* a shorted capacitor of wurtzite Ga0.67Sc0.33N (0001) between N-ended ZrN(111) electrodes, 8 cation planes thick, ordered alloy with zigzag chains of the rarer cation, rock-salt ZrN strained to fit the film, abrupt single-domain model: PBEsol on r2SCAN+rVV10 geometries (remark: the same calculation in r2SCAN+rVV10 missed its lab check; an electrode reconstructed; includes any change in the interface's bonding) ΔφBn on switching P from pointing toward the electrode to pointing away from it 1.41 eV
* Ta5N6 in #193, O hopping between interstitial positions, at the highest-energy transition state for diffusion along [001], O coordinated by 1 N and 2 Ta: r2SCAN (remark: the real crystal is probably full of vacancies, unlike this ideal one) energy ħω of the lower of the two O modes transverse to the diffusion path (frozen lattice) 60 meV, ħω of O (stiffer of two modes perpendicular to the path, fixed host) 72 meV
* non-crystalline In–Ga–Zn oxide with [In]:[Ga]:[Zn] = 1:1:2, O atom (bonded to 2 In and 2 Zn; 3.98 Å from the defect) at interstitial H (charge +1; as a hydroxyl; nearest metals Ga at 2.4 Å, Zn at 2.5 Å, Ga at 2.7 Å, Zn at 2.8 Å and In at 2.9 Å): LAK on r2SCAN geometries (remark: such values missed their lab check; a learned potential made the glass) ¹⁷O C_Q 1.93 MHz
* CH3CH2I* dissociation to CH3CHI* + H* on F/Rh(111) with 9.9 F atoms/nm², surface cell area 1.01 nm²: rev-vdW-DF2 (remark: this method missed its lab check on clean surfaces' barriers; the clean surface's value is doubtful) change in transition-state energy from the clean surface, with both energies relative to the gas 0.11 eV
* non-crystalline In–Ga–Zn oxide with [In]:[Ga]:[Zn] = 2:1:1, O atom (bonded to 4 In at 2.02 to 2.37 Å), quenched sample no. 8, free of defects: LAK on r2SCAN geometries (remark: such values missed their lab check; a learned potential made the glass) ¹⁷O C_Q -2.08 MHz
* 4H-SiC in P63mc, Mg on Si's site next to P on C's site, on the quasi-cubic site of C and the quasi-cubic site of Si, net spin 1 μB at charge 0 and 0 μB at charge -1: r2SCAN + one-dimensional multiphonon theory with HSE06 coupling (remark: from an extrapolated curve; such values missed their lab check badly, and real capture can be far faster) σp (direct multiphonon, 300 K, q = -1) 1.9e-14 cm²
* a shorted capacitor of tetragonal (P4mm) PbZr0.5Ti0.5O3 (001) between TiC(001) electrodes, 16 cation planes thick, ending in (Zr,Ti)O2 below and PbO above, ordered alloy, rock-salt TiC strained to fit the film, abrupt single-domain model, polarized toward the top interface: LDA on r2SCAN+rVV10 geometries (remark: not checked against measurements; the electrode is strained by up to 7.7%; carriers spilled into the film in r2SCAN+rVV10, so barriers and fields reflect a pinned band edge, not the interface) normal component of the electric field within the film (negative if directed against the polarisation) -3.0 MV/cm
* oxidation of the Ge–Sn bond in the GeSn cluster model GeF3-SnH3 by HO2⁻ in water, with 3 more explicit water molecules and 1 mol dm⁻³ etchant, oxidation in more than one step, not the most favourable route found: ωB97M-V/C-PCM//B3LYP-D4 (remark: this method missed its lab check; rough, as a constrained structure stands in for a saddle; probably too high, as this functional overestimates saddles with a long O-O bond) ΔG‡ at 25 °C (maximum rise in G from the reactants or any prior minimum) 79.1 kJ/mol
* Nb_4/NH-TiN(111) (full NH layer on the next N sites), minimum-energy configuration found, non-reacted with the surface: PBEsol (remark: the same calculation in r2SCAN+rVV10 missed its lab check; a much lower form may have been missed; a larger cell may hold a lower, longer shape; rests on an intact structure that is metastable against reacting with the surface; an idealized termination) energy per atom to break the cluster up completely into isolated adatoms on the surface 0.27 eV, energy required to detach a single atom from the cluster onto the bare surface as an isolated adatom 0.23 eV, excess energy per atom relative to the bulk metal 1.68 eV, reaction energy for dissociation into adsorbed fragments of 2 and 2 atoms 0.50 eV
* vacant O site in amorphous In–Ga oxide (In:Ga = 1:5), simulation cell of 180 atoms, sample ID 7: r2SCAN + transition-state theory (remark: a learned potential made the glass; not checked against measurements) log10 diffusion coefficient (cm²/s) of the defect with charge +2 at T = 100 °C -20.3, log10 diffusion coefficient (cm²/s) of the defect with charge +2 at T = 200 °C -16.7, log10 diffusion coefficient (cm²/s) of the defect with charge +2 at T = 300 °C -14.3
* zincblende GaAs in #216, Ta at an interstitial site, lowest-energy structure taken separately for each charge: DD-r2SCAN relaxation volume for q = +1, EF at the VBM 14.6 Å³, relaxation volume in charge state +1 with the Fermi level at the conduction band minimum 32.8 Å³, strain derivative of the defect formation energy, dE_f/dε, for biaxial tension in the (001) plane, q = +1, EF at the VBM -78 meV/%, dE_f/dε for uniaxial stress ∥ [110] (ε > 0 in tension, q = +1, EF = E_VBM, min. over orientations) -48 meV/%, formation energy change per unit tensile strain under [110] uniaxial stress, highest value over orientations, q = +1, EF at the valence band maximum -29 meV/%
* WCl5 + 5/2 Al(CH3)3 → W + 5/2 Al(CH3)Cl2 + 5/2 C2H6 (solid W, all other species gaseous): rev-vdW-DF2 (remark: this method missed its lab check, putting depositions too far uphill) electronic reaction energy ΔEr -6.37 eV, Gibbs free energy change at 200 °C for gaseous reactants and products each at 1 bar -6.66 eV, Gibbs free energy change at 300 °C for gaseous reactants and products each at 1 bar -6.75 eV, Gibbs free energy change at 400 °C for gaseous reactants and products each at 1 bar -6.84 eV